Relaxed structures from a DFT study of the reaction C4H12NSi* + NH3 → C4H14N2Si + H* at a full inhibitor layer of bis(dimethylamino)dimethylsilane (bound by SiMe2(NMe2)2 → SiC4H12N* + C2H6N*; 1.3 per nm²) on bare cubic TaN(100), distorted

They can include metastable forms and reference structures, such as a clean host or a free molecule. Learned potentials proposed many of the starting structures, and made any amorphous part.

A slab (C12H36N52Si2Ta48), relaxed in r2SCAN+rVV10 with the first 32 atoms held:
150
Lattice="12.4087 0 0 0 12.4087 0 0 0 25" pbc="T T F"
N 0 0 6
N 3.102 0 6
N 6.204 0 6
N 9.306 0 6
Ta 1.551 1.551 6
Ta 4.653 1.551 6
Ta 7.755 1.551 6
Ta 10.858 1.551 6
N 0 3.102 6
N 3.102 3.102 6
N 6.204 3.102 6
N 9.306 3.102 6
Ta 1.551 4.653 6
Ta 4.653 4.653 6
Ta 7.755 4.653 6
Ta 10.858 4.653 6
N 0 6.204 6
N 3.102 6.204 6
N 6.204 6.204 6
N 9.306 6.204 6
Ta 1.551 7.755 6
Ta 4.653 7.755 6
Ta 7.755 7.755 6
Ta 10.858 7.755 6
N 0 9.306 6
N 3.102 9.306 6
N 6.204 9.306 6
N 9.306 9.306 6
Ta 1.551 10.858 6
Ta 4.653 10.858 6
Ta 7.755 10.858 6
Ta 10.858 10.858 6
Ta 2.893 0.057 8.145
Ta 9.191 0.056 8.129
N 4.625 1.399 8.1
N 10.878 1.391 8.148
N 7.728 1.731 8.118
N 1.519 1.767 8.099
Ta 9.44 3.07 8.109
N 1.532 4.445 8.086
N 7.758 4.517 8.147
N 4.596 4.82 8.091
N 10.83 4.818 8.112
Ta 2.897 6.167 8.148
Ta 9.163 6.251 8.107
N 4.589 7.597 8.122
N 1.625 7.926 8.137
N 7.728 7.938 8.144
Ta 9.464 9.282 8.113
N 1.606 10.695 8.073
N 7.798 10.714 8.144
N 10.857 11.005 8.133
N 4.589 11.083 8.095
Ta 0.16 -0.001 8.217
Ta 3.271 3.099 8.163
Ta 6.034 3.128 8.225
Ta 0.133 6.225 8.226
Ta 6.253 6.198 8.235
N 10.873 7.601 8.166
Ta 6.066 9.334 8.193
Ta 3.307 9.35 8.163
Ta 6.287 12.405 8.221
Ta 12.235 3.081 8.32
Ta 12.346 9.295 8.255
Ta 7.639 1.432 10.209
Ta 4.796 1.468 10.214
Ta 1.451 1.554 10.194
Ta 10.926 4.561 10.212
Ta 1.483 4.713 10.18
Ta 7.629 4.744 10.22
Ta 4.765 7.668 10.223
Ta 7.626 7.655 10.244
Ta 1.401 7.883 10.248
Ta 10.98 10.735 10.224
Ta 4.781 10.92 10.214
Ta 7.624 10.955 10.24
N 3.094 0.004 10.35
N 3.133 3.11 10.332
N 9.236 3.134 10.314
Ta 4.747 4.713 10.309
N 9.3 6.205 10.307
N 9.274 9.306 10.302
Ta 1.489 10.818 10.29
N 9.308 12.383 10.349
N 3.044 6.262 10.373
N 3.157 9.288 10.358
N 12.353 0.007 10.479
Ta 10.928 1.678 10.508
N 6.248 3.088 10.548
N 12.373 6.212 10.54
Ta 10.947 7.86 10.454
N 6.233 9.308 10.582
N 0.12 3.169 10.683
N 6.188 12.402 10.94
N 6.268 6.234 11.279
N 0.045 9.385 11.282
H 8.982 0.647 12.639
N 10.77 1.766 12.555
H 8.408 7.558 12.574
N 10.555 7.654 12.56
H 2.099 0.665 12.738
N 4.586 4.629 12.712
H 10.249 5.538 12.732
N 1.658 11.013 12.67
H 3.001 6.031 12.822
H 9.114 9.169 12.784
H 3.274 9.652 12.829
H 3.731 11.367 12.81
H 0.362 0.277 12.876
H 4.088 2.593 12.892
H 2.506 4.332 12.885
Si 5.917 5.848 12.928
H 0.106 2.839 13.039
H 5.829 2.925 12.965
H 11.907 6.105 13.002
C 9.281 8.118 13.024
Si 0.332 9.773 12.954
C 9.533 1.395 13.213
C 3.266 5.054 13.216
C 10.86 6.373 13.154
C 2.991 10.643 13.177
H 10.852 11.392 13.242
C 1.363 12.371 13.162
C 4.85 3.287 13.269
H 7.805 4.242 13.288
H 8.875 2.27 13.364
H 4.436 7.796 13.433
C 11.558 2.557 13.479
H 1.767 7.793 13.463
H 11.037 3.485 13.774
C 7.313 5.034 13.862
C 5.297 7.313 13.903
C 11.373 10.655 13.863
H 6.094 8.06 13.959
C 1.063 8.422 14.015
H 8.075 5.775 14.11
H 9.162 7.979 14.112
H 9.723 0.969 14.21
H 10.657 6.372 14.237
H 10.642 9.934 14.226
H 1.462 0.016 14.254
H 3.251 5.08 14.313
H 3.021 10.67 14.273
H 11.748 1.997 14.409
H 4.786 3.298 14.364
H 0.266 7.78 14.387
H 11.773 11.198 14.725
H 6.96 4.591 14.798
H 5.014 7.039 14.924
H 1.599 8.84 14.872

A slab (C8H25N51SiTa48), relaxed in r2SCAN+rVV10 with the first 32 atoms held:
133
Lattice="12.4087 0 0 0 12.4087 0 0 0 25" pbc="T T F"
N 0 0 6
N 3.102 0 6
N 6.204 0 6
N 9.306 0 6
Ta 1.551 1.551 6
Ta 4.653 1.551 6
Ta 7.755 1.551 6
Ta 10.858 1.551 6
N 0 3.102 6
N 3.102 3.102 6
N 6.204 3.102 6
N 9.306 3.102 6
Ta 1.551 4.653 6
Ta 4.653 4.653 6
Ta 7.755 4.653 6
Ta 10.858 4.653 6
N 0 6.204 6
N 3.102 6.204 6
N 6.204 6.204 6
N 9.306 6.204 6
Ta 1.551 7.755 6
Ta 4.653 7.755 6
Ta 7.755 7.755 6
Ta 10.858 7.755 6
N 0 9.306 6
N 3.102 9.306 6
N 6.204 9.306 6
N 9.306 9.306 6
Ta 1.551 10.858 6
Ta 4.653 10.858 6
Ta 7.755 10.858 6
Ta 10.858 10.858 6
Ta 9.176 0.036 8.121
Ta 2.919 0.091 8.134
N 4.655 1.397 8.092
N 10.861 1.392 8.137
N 7.739 1.732 8.122
N 1.512 1.78 8.103
Ta 9.448 3.085 8.117
N 1.543 4.449 8.082
N 4.595 4.813 8.095
N 10.831 4.831 8.109
Ta 2.901 6.175 8.147
Ta 9.153 6.233 8.108
N 4.591 7.596 8.118
N 10.865 7.608 8.146
N 1.627 7.934 8.139
N 7.741 7.937 8.144
Ta 9.47 9.304 8.113
N 1.623 10.725 8.101
N 7.788 10.7 8.149
N 10.859 11.023 8.146
N 4.596 11.084 8.109
Ta 0.147 0.025 8.208
Ta 3.271 3.085 8.166
Ta 6.04 3.13 8.234
N 7.755 4.508 8.152
Ta 0.137 6.231 8.213
Ta 6.253 6.195 8.234
Ta 3.316 9.35 8.152
Ta 6.068 9.333 8.2
Ta 12.336 9.298 8.244
Ta 6.3 12.402 8.229
Ta 12.238 3.092 8.293
Ta 7.631 1.435 10.215
Ta 1.45 1.532 10.204
Ta 4.769 1.481 10.21
Ta 10.939 4.556 10.211
Ta 1.492 4.715 10.173
Ta 7.638 4.751 10.223
Ta 4.767 7.676 10.221
Ta 7.629 7.666 10.245
Ta 1.412 7.9 10.245
Ta 1.471 10.803 10.208
Ta 10.994 10.753 10.236
Ta 4.763 10.914 10.229
Ta 7.63 10.954 10.243
N 3.135 3.123 10.337
N 9.251 3.135 10.325
Ta 4.752 4.719 10.314
N 9.302 6.215 10.308
N 9.281 9.31 10.301
N 9.299 12.393 10.345
N 3.052 6.268 10.369
Ta 10.954 7.863 10.446
N 3.151 9.302 10.374
N 3.071 12.392 10.387
Ta 10.917 1.664 10.48
N 12.38 6.22 10.515
N 12.393 12.4 10.529
N 6.248 3.089 10.553
N 0.125 3.16 10.647
N 6.233 9.315 10.587
N 6.178 12.406 10.905
N 0.094 9.421 11.244
N 6.272 6.248 11.267
H 0.031 9.408 12.272
N 10.83 1.672 12.51
N 10.623 7.672 12.531
H 8.732 1.519 12.632
H 8.47 7.686 12.612
N 4.585 4.667 12.712
H 10.483 5.535 12.765
H 0.497 1.648 12.864
H 4.022 2.65 12.927
H 2.493 4.441 12.87
Si 5.943 5.857 12.921
H 3.044 6.126 12.853
H 9.268 9.244 12.857
H 5.774 2.924 12.958
H 12.08 6.25 13.042
C 9.39 8.177 13.056
H 7.765 4.164 13.202
C 3.276 5.128 13.219
C 11.012 6.438 13.17
C 9.611 1.631 13.278
C 4.814 3.321 13.279
C 11.962 1.827 13.392
H 4.607 7.917 13.403
H 12.02 2.839 13.827
C 7.356 4.998 13.783
H 9.466 2.553 13.866
C 5.38 7.332 13.911
H 9.599 0.785 13.983
H 8.17 5.706 13.952
H 6.237 7.997 14.058
H 9.305 8.008 14.14
H 11.914 1.111 14.225
H 10.791 6.46 14.246
H 3.259 5.124 14.315
H 4.776 3.345 14.374
H 7.052 4.597 14.755
H 4.999 7.052 14.897
